First-principles data

Formula & Method & Remark & log10 k$_{∞}$ at 100 °C (upper limit, k$_{∞}$ in cm³ molecule⁻¹ s⁻¹) & log10 k$_{∞}$ at 200 °C (upper limit, k$_{∞}$ in cm³ molecule⁻¹ s⁻¹) & log10 k$_{∞}$ at 300 °C (upper limit, k$_{∞}$ in cm³ molecule⁻¹ s⁻¹) & log10 k$_{∞}$ at 400 °C (upper limit, k$_{∞}$ in cm³ molecule⁻¹ s⁻¹) \\
\hline
gas-phase formation of MoH$_{3}$Cl$_{2}$ and BH$_{2}$Cl from MoH$_{2}$Cl$_{3}$ and BH$_{3}$ via ligand exchange & collision-limit rate theory on ωB97M-V//ωB97X-D3(BJ) & not checked against measurements; no saddle was found, and the real rate may be far lower; the pair may lose H2 instead & -9.4 & -9.4 & -9.3 & -9.3 \\
gas-phase formation of WH$_{4}$Br and AlH$_{2}$Br from WH$_{3}$Br$_{2}$ and AlH$_{3}$ via ligand exchange & collision-limit rate theory on PW6B95-D3(BJ)//ωB97X-D3(BJ) & not checked against measurements; no saddle was found, and the real rate may be far lower; the pair may be trapped as a complex; strong spin-orbit coupling is left out & -9.4 & -9.4 & -9.3 & -9.3 \\
gas-phase conversion of CuCl to Cu(CH$_{3}$CH$_{2}$O) via protonolysis by CH$_{3}$CH$_{2}$OH with release of HCl & collision-limit rate theory on PW6B95-D3(BJ)//ωB97X-D3(BJ) & the same calculation in ωB97M-V missed its lab check on rates; no saddle was found, and the real rate may be far lower; the pair may be trapped as a complex & -26.8 & -23.1 & -20.7 & -19.0 \\
gas-phase formation of TaH$_{3}$Cl$_{2}$ and BH$_{2}$Cl from TaH$_{2}$Cl$_{3}$ and BH$_{3}$ via ligand exchange & collision-limit rate theory on PW6B95-D3(BJ)//ωB97X-D3(BJ) & not checked against measurements; no saddle was found, and the real rate may be far lower; the pair may be trapped as a complex & -15.7 & -14.1 & -13.0 & -12.2 \\
the gas-phase ligand exchange TiH3Br + SiH4 → TiH4 + SiH3Br & collision-limit rate theory on PW6B95-D3(BJ)//ωB97X-D3(BJ) & not checked against measurements; no saddle was found, and the real rate may be far lower & -27.8 & -23.9 & -21.3 & -19.5 \\
gas-phase formation of Ti(CH$_{3}$)$_{2}$F$_{2}$ and Al(CH$_{3}$)$_{2}$F from Ti(CH$_{3}$)F$_{3}$ and Al(CH$_{3}$)$_{3}$ via ligand exchange & collision-limit rate theory on PBE0-D3(BJ)//ωB97X-D3(BJ) & not checked against measurements; no saddle was found, and the real rate may be far lower & -10.1 & -9.8 & -9.7 & -9.6 \\
the gas-phase ligand exchange AlF3 + In(CH3)3 → Al(CH3)F2 + In(CH3)2F & collision-limit rate theory on r2SCAN-D4//ωB97X-D3(BJ) & not checked against measurements; no saddle was found, and the real rate may be far lower; the pair may be trapped as a complex & -14.5 & -13.3 & -12.5 & -12.0 \\
the gas-phase ligand exchange WBr5 + AlCl3 → WBr4Cl + AlBrCl2 & collision-limit rate theory on ωB97M-V//ωB97X-D3(BJ) & not checked against measurements; no saddle was found, and the real rate may be far lower; strong spin-orbit coupling is left out & -9.8 & -9.7 & -9.7 & -9.7 \\
gas-phase formation of Al(C$_{2}$H$_{5}$)$_{3}$ and Zn(C$_{2}$H$_{5}$)F from Al(C$_{2}$H$_{5}$)$_{2}$F and Zn(C$_{2}$H$_{5}$)$_{2}$ via ligand exchange & collision-limit rate theory on ωB97M-V//ωB97X-D3(BJ) & not checked against measurements; no saddle was found, and the real rate may be far lower & -22.3 & -19.7 & -18.0 & -16.8 \\